{"formula": "Rb₂Ge₂SiO₇", "sg": "#4", "xc": "r2SCAN+rVV10", "net magnetic moment μ [μB per atom]": 0.00}
{"formula": "Ti7RuRh5Hg2", "sg": "I4mm", "xc": "r2SCAN", "calculated band gap [eV]": 0.00}
{"formula": "InGaTe2", "sg": "Pnma", "xc": "r2SCAN+rVV10", "calculated smallest valence-to-conduction band separation at the same k-point [eV]": 0.80}
{"formula": "SrCo3Rh3As4", "sg": "P-6m2", "case": "interstitial H", "xc": "r2SCAN", "binding energy of an extra hydrogen atom to the host lattice [eV]": -0.73, "excess volume of the cell with one added H atom over the pristine cell [Å3]": 4.4, "total magnetic moment of the cell with one extra H atom relative to the pristine cell [Bohr magnetons]": 0.09}
{"formula": "Ga₂Zn₂Ni₄CoGe₂", "sg": "#71", "xc": "r2SCAN", "formation energy per atom [eV/atom]": -0.21}
{"formula": "AlPt₃GeSi", "sg": "#14", "xc": "r2SCAN", "theoretical density [g cm⁻³]": 12.64, "signed distance to the hull of all other phases (positive above) [meV per atom]": 11, "crystal binding energy relative to isolated atoms [eV/atom]": 5.62, "DOS(EF) [per eV per atom]": 0.21}
{"formula": "CuV2O5", "sg": "P1", "xc": "r2SCAN", "theoretical density [g cm⁻³]": 4.54, "signed distance to the hull of all other phases (positive above) [meV per atom]": -2, "crystal binding energy relative to isolated atoms [eV/atom]": 5.62}
{"formula": "Ni₂InPb₂Bi₄ intermetallic", "sg": "#31", "case": "(001) face, slab: large", "xc": "r2SCAN", "DFT-r2SCAN adsorption energy of atomic hydrogen [eV]": 0.52}